Computed values

Task: estimate the r2SCAN meta-GGA result for Ba2PtH6 (space group I4/mmm).
Answer: mean atomic volume 15 Å³ per atom